Simulation summary

Task: estimate the r²SCAN result for Y3Rh2In4 [P-6].
Answer: elastic constant C11 135 GPa, elastic constant C12 58.9 GPa, elastic constant C13 76.4 GPa, elastic constant C33 106 GPa and elastic constant C44 57.1 GPa